Within r²SCAN, Ti3Mn3Ge2Si (P-62m, #189) is found to have a magnetisation μ_0M of 0.67 T and a P(E_F) of 45 %.
Li2PuAsN (I4/mcm) was studied in r²SCAN, where its electron density-of-states effective mass equals 1.3 m_0, its effective density of states for electrons at T = 300 K equals 3.6e+19 cm^-3, its energy separation to the next conduction band of the same spin equals 0.25 eV, its m_h equals 0.69 m_0, its hole DOS effective mass equals 1.9 m_0 and its 300 K effective density of valence-band states N_V equals 6.6e+19 cm^-3.
Within r2SCAN+U, CoCrO4·H2O (C2/c, #15) is found to have a modulus of the chromium nuclear quadrupole coupling e²Qq/h of 5.04 MHz, a Cr NQR frequency ν_NQR (highest line) of 2.67 MHz, a main component V_zz of the EFG tensor at H of 3.25 ×10²¹ V/m², a (V_xx − V_yy)/V_zz at the H site of 0.09, a modulus of the hydrogen nuclear quadrupole coupling e²Qq/h of 0.225 MHz and a H NQR frequency ν_NQR (highest line) of 0.173 MHz.
Within r2SCAN+rVV10, C10H14N8O2 (P-1) is found to have an electron mass 14° off the c-axis of 1.1 m_0, an effective mass m_n* for electrons 15° away from [110] of 1.7 m_0 and an effective mass m_n* for electrons 15° away from [1−10] of 2.9 m_0.
the cesium rubidium copper chloride CsRb2Cu2Cl6 (C2/m, #12) was studied in r2SCAN+rVV10, where its d_NN(Cu–Cl) equals 2.20 angstrom, its d_NN(Rb–Cl) equals 3.25 angstrom and its d_NN(Cs–Cl) equals 3.46 angstrom.
TbMo2SbO9 (C2/c, #15) was studied in r²SCAN, where its d_NN(Mo–O) equals 1.74 angstrom, its d_NN(Sb–O) equals 1.99 angstrom and its d_NN(Tb–O) equals 2.31 angstrom.
Within r²SCAN, BiNbO4 (Pnna) is found to have an a-axis hole mass m_h,a of 2.5 m_0, a hole eff. mass (b direction) of 3.5 m_0 and an effective hole mass along the crystallographic c axis of 6.2 m_0.
Within r2SCAN shifted to the HSE06 gap, sodium trihydrogen selenite (P21/c, #14) is found to have a zero-frequency electronic refractive index of 1.72, an ε_inf of 2.97, a refractive index n (λ = 589 nm) of 1.75, a long-wavelength Δn of 0.048, a birefringence value (Δn) at λ = 589 nm of 0.053 and an Abbe coefficient of 41.
Within r²SCAN, intermetallic CaCuSn (Pnma, #62) is found to have a DOS(E_F) of 0.44 per eV per atom.
The 237Np Mössbauer spectrum of NaNpSnBr6 (P-31c) was studied in r²SCAN, where its isomer shift (IS) at the Np site relative to NpAl2 equals 29 mm/s.
intermetallic Sc6Pd5Ag (Immm, #71) was studied in r²SCAN, where its shear modulus G equals 37.1 GPa, its E-modulus equals 101 GPa, its Poisson ratio equals 0.35, its density equals 6.92 g/cm3, its bulk modulus under hydrostatic loading equals 116 GPa and its universal anisotropy index (5G_V/G_R + K_V/K_R − 6) equals 0.16.
Cs3HIBr (P21/m, #11) was studied in r2SCAN+rVV10, where its computed band gap equals 3.2 eV.